Computed values

- transition structure for gas-phase ligand exchange, ReCl5 + SiH3N(CH3)2 → Re(N(CH3)2)Cl4 + SiH3Cl, triplet path: ωB97X-D3(BJ) Re-Cl distance (breaking bond) 2.47 angstrom, Mayer bond order for the Re-Cl bond being cleaved 0.55, Si-N distance (breaking bond) 2.11 angstrom, Mayer bond order for the Si-N bond being cleaved 0.51, length of the developing rhenium–nitrogen bond 2.08 angstrom, Re–N Mayer bond order (forming bond) 0.72
- ReCl5 + (CH3)2NNH2 → Re(CH3N(CH3)NH)Cl4 + HCl (protonolysis, gas phase): ωB97X-D3(BJ) bond length r(Re–Cl) (reactant 1, reacting bond) 2.29 angstrom, MBO of the reacting Re–Cl bond in reactant 1 1.04, Re Hirshfeld charge (first reactant) 0.46 e, reacting H-N bond distance in reactant 2 1.01 angstrom, BO_Mayer(H–N) of the reacting bond in reactant 2 0.99